Calculated properties

[r2SCAN+rVV10] BaBi2O4 in R-3m: electrons per atom (filled shells, Ba 5p) = 5.9, band centre from the valence band top (filled shells, Ba 5p) = -10.31 eV, electrons per atom (filled shells, Bi 6s) = 1.7, band centre from the valence band top (filled shells, Bi 6s) = -8.34 eV, electrons per atom (filled shells, Bi 6p) = 1.5, band centre from the valence band top (filled shells, Bi 6p) = -3.17 eV
[r²SCAN] AuLa2Pd4Sn3 in P-4m2: electrons per atom (filled shells, Au 5d) = 9.7, band centre from the Fermi level (filled shells, Au 5d) = -4.48 eV, electrons per atom (filled shells, Sn 5s) = 1.4, band centre from the Fermi level (filled shells, Sn 5s) = -7.70 eV, electrons per atom (filled shells, Sn 5p) = 2.8, band centre from the Fermi level (filled shells, Sn 5p) = -2.76 eV
[r2SCAN+rVV10] CsMgP in P4/nmm: electrons per atom (filled shells, Cs 5p) = 5.9, band centre from the valence band top (filled shells, Cs 5p) = -9.38 eV, electrons per atom (filled shells, P 3p) = 5.0, band centre from the valence band top (filled shells, P 3p) = -1.24 eV
[r2SCAN+U] CoFrO2 in Cmcm: electrons per atom (filled shells, Co 3d) = 7.0, band centre from the valence band top (filled shells, Co 3d) = -3.37 eV, electrons per atom (filled shells, O 2p) = 5.1, band centre from the valence band top (filled shells, O 2p) = -2.40 eV
[r²SCAN] Ga2Ru3V in P4/mmm: electrons per atom (filled shells, Ga 4p) = 2.1, band centre from the Fermi level (filled shells, Ga 4p) = -4.05 eV
[r²SCAN] AgCuV2O6 in C2/c: electrons per atom (filled shells, Ag 4d) = 9.8, band centre from the valence band top (filled shells, Ag 4d) = -2.44 eV, electrons per atom (filled shells, Cu 3d) = 9.6, band centre from the valence band top (filled shells, Cu 3d) = -0.84 eV, electrons per atom (filled shells, V 3d) = 3.0, band centre from the valence band top (filled shells, V 3d) = -5.06 eV
[r²SCAN] AsAuCa in P63/mmc: electrons per atom (filled shells, Au 5d) = 9.6, band centre from the Fermi level (filled shells, Au 5d) = -5.58 eV, electrons per atom (filled shells, As 4s) = 1.8, band centre from the Fermi level (filled shells, As 4s) = -11.85 eV, electrons per atom (filled shells, As 4p) = 4.5, band centre from the Fermi level (filled shells, As 4p) = -3.68 eV
[r2SCAN+rVV10] C10H11CdNO8 in P-1: electrons per atom (filled shells, C 2p) = 2.5, band centre from the valence band top (filled shells, C 2p) = -5.33 eV, electrons per atom (filled shells, O 2p) = 4.8, band centre from the valence band top (filled shells, O 2p) = -4.04 eV
[r²SCAN] AlHf3Pt12 in P4/mmm: electrons per atom (filled shells, Hf 5d) = 2.9, band centre from the Fermi level (filled shells, Hf 5d) = -4.06 eV, electrons per atom (filled shells, Pt 5d) = 9.0, band centre from the Fermi level (filled shells, Pt 5d) = -3.76 eV, electrons per atom (filled shells, Al 3p) = 2.1, band centre from the Fermi level (filled shells, Al 3p) = -5.04 eV
[r²SCAN] B2CrRu5Sc2 in P4/mbm: electrons per atom (filled shells, Sc 3d) = 1.8, band centre from the Fermi level (filled shells, Sc 3d) = -2.26 eV, electrons per atom (filled shells, Cr 3d) = 5.0, band centre from the Fermi level (filled shells, Cr 3d) = -2.48 eV, electrons per atom (filled shells, Ru 4d) = 7.3, band centre from the Fermi level (filled shells, Ru 4d) = -2.65 eV
[r2SCAN+rVV10] O8P2SnTi in P21/m: electrons per atom (filled shells, Ti 3d) = 1.9, band centre from the valence band top (filled shells, Ti 3d) = -4.62 eV, electrons per atom (filled shells, Sn 5s) = 1.7, band centre from the valence band top (filled shells, Sn 5s) = -3.05 eV, electrons per atom (filled shells, Sn 5p) = 1.0, band centre from the valence band top (filled shells, Sn 5p) = -3.60 eV
[r²SCAN] AsCaOSc in Pmma: electrons per atom (filled shells, Sc 3d) = 1.5, band centre from the valence band top (filled shells, Sc 3d) = -3.40 eV, electrons per atom (filled shells, As 4s) = 1.7, band centre from the valence band top (filled shells, As 4s) = -10.29 eV, electrons per atom (filled shells, As 4p) = 4.5, band centre from the valence band top (filled shells, As 4p) = -2.10 eV
[r²SCAN] GaSnY in P3m1: electrons per atom (filled shells, Y 4d) = 2.1, band centre from the Fermi level (filled shells, Y 4d) = -2.71 eV, electrons per atom (filled shells, Ga 4s) = 1.1, band centre from the Fermi level (filled shells, Ga 4s) = -7.27 eV, electrons per atom (filled shells, Ga 4p) = 2.2, band centre from the Fermi level (filled shells, Ga 4p) = -3.68 eV
[r²SCAN] ErSi2 in Cmcm: electrons per atom (filled shells, Er 5d) = 2.3, band centre from the Fermi level (filled shells, Er 5d) = -2.42 eV, electrons per atom (filled shells, Si 3p) = 2.8, band centre from the Fermi level (filled shells, Si 3p) = -2.80 eV
[r²SCAN] Ga4NbRu5 in P4/mmm: electrons per atom (filled shells, Ga 4p) = 2.0, band centre from the Fermi level (filled shells, Ga 4p) = -3.96 eV
[r2SCAN+rVV10] Ba2Cu2STe2 in C2/m: electrons per atom (filled shells, Ba 5p) = 6.0, band centre from the valence band top (filled shells, Ba 5p) = -13.54 eV, electrons per atom (filled shells, Cu 3d) = 9.8, band centre from the valence band top (filled shells, Cu 3d) = -2.10 eV, electrons per atom (filled shells, Te 5s) = 1.8, band centre from the valence band top (filled shells, Te 5s) = -11.13 eV